Computed values

Hf3AlB8 (P6/mmm, no. 191) by r2SCAN => bulk modulus 234 GPa